| formula | space group | case | method | remark | result |
|---|---|---|---|---|---|
| amorphous HfO2 bearing 6.7 OH groups per square nanometer | - | Si atom (in I3Si; bonded to 3 I, and to O of the surface) of reacted SiI4 (split into I3Si (on O) and I (on Hf)), surface concentration Γ = 0.84 nm⁻² | PBEsol ΔSCF on r2SCAN+rVV10 geometries | its lab check passed, but had no case like this; one small patch, and a learned potential made the glass; other products may be lower | Si 2p3/2 binding energy (referenced to the vacuum level of the adsorbate-free surface, calibrated to one measured line) 106.70 eV |
| fluorinated anatase TiO2(101), with 5.2 terminal F and 5.2 bridging F per nm², after adsorbing 0.9 HF per nm² | - | lateral cell area of 1.16 nm² | RPBE//r2SCAN+rVV10 | - | change in vacuum level on surface modification, aligned to the potential in the slab interior -0.04 eV |
| Be and Ti co-doped wurtzite AlN (8.33% and 8.33% of cation sites, respectively) | - | 0 GPa, one Al40Be4Ti4N48 quasirandom supercell, lowest of the unconstrained ferroelectric switching paths found, 48 formula units | r2SCAN+rVV10 | not checked against measurements | energy barrier for polarization reversal 75.2 meV per formula unit |
| OH on S's site in free-standing monolayer SnS (puckered) | - | - | r2SCAN+rVV10 | an unsure charge correction; such values missed their lab check | ε(-1/-2) − Ev 2.57 eV; Ec − ε(-1/-2) -0.70 eV; absolute (-1/-2) transition level (vacuum level = 0) -2.38 eV |
| uncovered, distorted (100) face of TaN in its cubic phase | - | adsorbed product of the step MoO2Cl2 → MoO2Cl* + Cl*, surface concentration Γ = 0.65 nm⁻² | r2SCAN on r2SCAN+rVV10 geometries | the thin slab distorts; the surface is metastable, as it has a lower form; the program warned about the relaxation's electronic state; the product may have lower forms | Φ_(surface+adsorbate) 4.53 eV |
| an O vacancy with added 2 F near the interface of amorphous HfO2 on amorphous SiO2 (model 2) | - | 1.0 Å into the amorphous HfO2 from interface 1 | HISS | one site in one model; not checked against measurements | passivation energy gain relative to 2 free F atoms (positive = bound), for charge 0 both with and without the added atoms 12.59 eV; Eb relative to 2 free F atoms (positive if bound), EF at the CBM of a-HfO2 12.59 eV |
| amorphous In-Zn oxide (In:Zn = 1:5) | - | O atom (bonded to 4 Zn; 3.14 Å from the defect) at an O vacancy holding two H (charge 0; as two H on metals; the missing O was bonded to 4 Zn; nearest metals Zn at 1.9 Å, Zn at 1.9 Å, Zn at 2.3 Å, Zn at 2.4 Å and Zn at 3.1 Å) | HSE06 on r2SCAN geometries | such values missed their lab check; a learned potential made the glass; the sign means little, as η is near 1 | ¹⁷O quadrupolar coupling constant C_Q 2.79 MHz |
| the third transition state in the aqueous oxidation of the Si-Ge bond of SiH(OH)2-GeH3 (a cluster model of SiGe) by H2O2 with F⁻ | - | 3 further explicit waters, etchant at 1 mol/L, its parts already together, multistep oxidation; at this point: Ge-O forms, O-O breaks and 2 H transfers | ωB97M-V/SMD//B3LYP-D4 | - | IAO partial charge of the central Si 1.73 e; q_IAO(leaving Ge) -0.36 e |
| gaseous PMe2(OtBu) | - | name: (tert-butoxy)dimethylphosphine | G0W0@ωB97X-D3(BJ)//ωB97X-D3(BJ) | - | binding energy of occupied level 13, counted from the highest, with levels of like energy grouped 15.9 eV; binding energy of occupied level 14, counted from the highest, with levels of like energy grouped 17.2 eV; binding energy of occupied level 15, counted from the highest, with levels of like energy grouped 19.3 eV |
| cubic boron arsenide | F-43m | interstitial hydrogen atom paired with a silicon dopant on an arsenic site (H_i–Si_As), most stable configuration of each charge state | HSE | not checked against measurements | minimum principal component of the elastic dipole tensor for q = 0 (positive = expansive) 1.4 eV; intermediate eigenvalue of the elastic dipole tensor in charge state 0 (positive for lattice expansion) 2.2 eV; highest principal component of the elastic dipole tensor, P_max (charge state 0, positive for expansion of the host) 8.4 eV |
| C | Fd-3m | N on C's site next to Si on C's site, charge 0, spin 1/2, about Cs symmetry, nucleus: C with 4 C at 1.48 to 1.55 Å, 1.48 Å from the atom with the most spin, mean of 2 alike | HSE | - | ¹³C hyperfine A-tensor eigenvalue closest to zero -24.4 MHz; intermediate-magnitude principal value of the ¹³C hyperfine tensor -26.9 MHz; largest-magnitude principal value of the ¹³C hyperfine tensor -28.0 MHz; core-polarization correction to the ¹³C Fermi-contact hyperfine coupling 3.22 MHz |
| α-cristobalite SiO2(101) with a single-silanol density of 4.9 nm⁻² | - | those unreacted O-H bonds that were held in place (7 per cell) around the step O-MoCl4* + H2O + H2O → O-MoCl3(OH)* + HCl + H2O (earlier: MoCl5 binds at O-H and loses Cl as HCl), lateral cell size 1.6 nm² | finite-field PBEsol | not checked against measurements; each bond is taken as a local mode | total IR intensity of their stretching modes before the reaction step (electric field normal to the surface) 323 km/mol |
| Si-doped layered hexagonal AlN with charge-compensating cation vacancies (Si on 6.25%, vacancies on 2.08% of cation sites), layers held flat | - | pinned to the wurtzite polymorph's (0001) surface mesh, biaxial in-plane strain of -2%, cation disorder from a single Al44Si3N48 SQS | GGA-PBEsol | not checked against measurements | ΔE relative to the wurtzite film 518.9 meV per formula unit |
| reaction Ru(C2H5)Cp(CO)2* → Ru(C2H5)Cp(CO)* + CO* on Ru(10-15) precovered with 8.9 O per nm² | - | simulation cell of 1.69 nm² in the surface plane | harmonic transition-state theory on optB88-vdW//rev-vdW-DF2 | the same calculation in rev-vdW-DF2 missed its lab check on clean surfaces' barriers; the layer has a lower arrangement that the search missed; the barrier may be too high, as the path starts above the reactants' lowest state; the layer rearranges into a higher form than its reference, and a lower one may exist; the search may have missed a lower arrangement of the layer; may be too fast, as any rise to the separated fragments isn't counted | log10 of the reactive sticking probability at 300 °C, assuming no blocking by the layer 0.0 |
| polar orthorhombic (Pca21) HfO2 with La on 6.25% of the cation sites, compensating vacancies on 1.56% of the O sites and uncompensated vacancies on 1.56% of the O sites | - | stress-free, one quasi-random Hf30La2O62 cell, uniform polarization reversal with oxygen crossing the cation planes, through Pbcm | r2SCAN+rVV10 | not checked against measurements; an electronic state is unsure; a structure wasn't relaxed in its final electronic state; sensitive to the k-mesh or electronic state | energy barrier for polarization reversal 133.2 meV per formula unit; energy offset of the reversed-polarization state from the starting state, without dopant migration -0.3 meV per formula unit |
| Si(100)-(2×1), with one F on each dimer atom | - | C atom (bonded to 3 H and Al; C-Al 1.95 Å) of intact adsorbed AlMe3, coverage 0.85 per nm² | r2SCAN ΔSCF on r2SCAN+rVV10 geometries | not checked against measurements; at best metastable, as a reacted form is lower | C 1s photoelectron binding-energy shift ΔEb, taking C bonded to 3 H and Al in gaseous (CH3)3Al as zero -1.01 eV; C 1s core-level shift in the initial-state approximation, referenced to C bonded to 3 H and Al in gaseous Al(CH3)3 0.04 eV; final-state (screening) contribution to the C 1s core-level shift relative to C bonded to 3 H and Al in gaseous AlMe3 -1.05 eV |
| product complex of the gas-phase ligand exchange MoO2(acac)2 + Zn(C2H5)2 → MoO2(C2H5)(acac) + Zn(C2H5)(acac) | - | singlet; acac: acetylacetonate | ωB97M-V//ωB97X-D3(BJ) | not checked against measurements | ΔH_298 with respect to the isolated reactants -108.2 kJ mol⁻¹ |
| Ti on Ga's site near the interface of amorphous Al2O3 on β-Ga2O3(-201) | - | 2.3 Å inside β-phase Ga2O3 from interface #1 | r²SCAN | one site in one model | ε(+1/0) above the β-Ga2O3 valence band maximum 3.01 eV |
| thermal ALD of Rh on Rh(211) from Rh(hfac)(CO)2, then NH3 | - | doses: 10 Pa for 2 s then 100 Pa for 10 s, with 5 s purges, hfac: hexafluoroacetylacetonate | a mean-field microkinetic model on RPBE//rev-vdW-DF2 (worse than guessing on published processes) | this model missed its lab check; every site acts as a step edge in the model; the precursor already loosens a ligand as it lands; the model has no sink for the precursor's carbon, so any that stays limits growth | minimum ALD-window substrate temperature (50–400 °C scanned) 250 °C |
| reaction Ru(EtCp)* → Ru(cyclo[C(CH2CH2)CHCHCHCH])* + H* on Al/Ru-terminated RuAl(110) | - | - | optB88-vdW//rev-vdW-DF2 | this method puts whole depositions too far uphill | reaction energy with each species adsorbed separately 0.26 eV |
| the reaction 2 Ni(iPr-amd)2(g) + 5 Al(CH3)3(g) → Ni2Al3(s) + 2 Al(iPr-amd)(CH3)2(g) + 2 CH3CHCH2(g) + 2 CH3CCH(g) + 2 CH3CN(g) + 2 CH2NH(g) + 4 C2H2(g) + 23/2 H2(g) + CH4(g) | - | iPr-amd: N,N'-diisopropylacetamidinate | RPBE//rev-vdW-DF2 | this method missed its lab check, putting depositions too far uphill | electronic reaction energy ΔEr 12.68 eV; Gibbs free energy of reaction at 200 °C and 1 bar partial pressure of each gas -2.43 eV; Gibbs free energy of reaction at 300 °C and 1 bar partial pressure of each gas -4.99 eV; Gibbs free energy of reaction at 400 °C and 1 bar partial pressure of each gas -7.56 eV |
| amorphous Ru54Ta36C10 (a-Ru54Ta36C10) | - | rapidly cooled from the liquid state | GGA-PBEsol | a learned potential made the glass | typical distance from C to the nearest atom of the same element 3.31 Å; typical d(C–nearest Ta) 2.17 Å; typical d(C–nearest Ru) 2.04 Å; typical distance from Ta to the nearest atom of the same element 2.95 Å; typical d(Ta–nearest Ru) 2.56 Å; typical distance from Ru to the nearest atom of the same element 2.58 Å |
| Ge–Se bond oxidation in GeH2(OH)-SeGeH3 (GeSe cluster model) by aqueous Br2 | - | 3 additional explicit water molecules, 1 M etchant, stepwise oxidation | ωB97M-V/SMD//B3LYP-D4 | this method missed its lab check; a lower path may exist; rough, as its top isn't a saddle | gas-phase electronic term ΔE‡_gas of the Gibbs energy of activation at 25 °C -78.4 kJ mol⁻¹; ΔΔG‡_solv (continuum model, 25 °C) 41.3 kJ mol⁻¹; zero-point vibrational energy (ZPVE) contribution to the Gibbs energy of activation at 25 °C 7.7 kJ mol⁻¹; thermal enthalpy component of the free energy barrier at 25 °C -1.4 kJ mol⁻¹; contribution of the entropy of activation to ΔG‡ at 25 °C (−TΔS‡) 56.8 kJ mol⁻¹ |
| ZrSiO4 | I41/amd | Be on Zr's site | DD-RSH-CAM | a charge may not be stable | ε(0/-1) − Ev 2.46 eV; Ec − ε(0/-1) 5.54 eV; ε(-1/-2) − Ev 2.61 eV; Ec − ε(-1/-2) 5.39 eV |
| ordered Hf0.5Zr0.5O2 | P-1 | potassium dopant on a hafnium site (K_Hf), ordered alloy | DD-RSH-CAM | - | r_min(K–O), charge state q = -3 2.32 Å; off-center distance of the K dopant, charge state -3 0.13 Å |
| silver | Fm-3m | C–vacancy complex | RPBE on rescaled r2SCAN geometries | not checked against measurements; a site further from the vacancy may bind it more | log10 of the vacancy concentration per host atom required to trap 50% of the C at 100 °C -1.7; log10 of the vacancy concentration per host atom required to trap 50% of the C at 400 °C -1.4; log10 of the vacancy concentration per host atom required to trap 50% of the C at 800 °C -1.2 |
| non-crystalline Ga-Zn oxide of metal composition Ga:Zn = 1:1 | - | Zn atom (bonded to 4 O; 3.52 Å from the defect) at an O vacancy holding one H (charge +1; as H on metal; the missing O was bonded to 2 Ga and 1 Zn; nearest metals Ga at 1.8 Å, Ga at 1.9 Å, Zn at 2.6 Å, Zn at 2.9 Å and Ga at 3.3 Å) | r²SCAN | not checked against measurements; a learned potential made the glass; without the cell's charged background, about 0.2 eV higher per unit of positive charge; with the core hole its sign may differ | initial-state contribution to the Zn 1s binding energy shift from the average over Zn atoms in the defect-free film -0.33 eV; defect-induced initial-state shift in the Zn 1s binding energy of the same atom -0.30 eV |
| tungsten disilicide | I4/mmm | beryllium dopant on a silicon site (Be_Si) | RPBE on r2SCAN geometries | not checked against measurements; may not be converged with the cell's size | defect formation energy of dissolved Be, chemical potentials fixed by bulk Be and bulk Si 0.14 eV |
| monoclinic gallium oxide | - | nitrogen dopant on an oxygen site paired with a lithium dopant on a gallium site (N_O–Li_Ga), charge +3, on the O site with 3 Ga at 1.84 to 1.94 Å and the Ga site with 4 O at 1.84 to 1.87 Å, atom: Li with 4 O at 1.73 to 1.96 Å, 2 Ga at 2.35 to 2.57 Å and 1 N at 2.36 Å, part of the defect | r²SCAN | - | ground-state q_Bader(Li) 0.83 e |
| Ni(CH3NC(CH3)NCH2)(Me-amd) adsorbed on Ni/Si-terminated NiSi(010) (axes b < a < c) | - | Me-amd: N,N'-dimethylacetamidinate | rev-vdW-DF2 | the surface itself rearranges | maximum Ni-N bond length within the adsorbate 2.00 Å |
| NbH3F2 + SiH4 → NbH4F + SiH3F (gas-phase ligand exchange) | - | - | transition-state theory with Eckart tunneling on ωB97M-V//ωB97X-D3(BJ) | not checked against measurements | log10 P_rxn (per collision, T = 100 °C, high-pressure limit) -17.1; log10 P_rxn (per collision, T = 200 °C, high-pressure limit) -14.4; log10 P_rxn (per collision, T = 300 °C, high-pressure limit) -12.6; log10 P_rxn (per collision, T = 400 °C, high-pressure limit) -11.4 |
| Ge4Se3S | P-1 | Sc on Ge's site, an ordered alloy, on the 2i site with 1 S + 2 Se neighbours at a mean 2.53 Å, with the pure elements as reservoirs | rev-vdW-DF2 with HSE06 band edges | not checked against measurements | defect formation energy E^f for a mid-gap Fermi level -2.39 eV; most stable charge state with the Fermi level at midgap 1 e |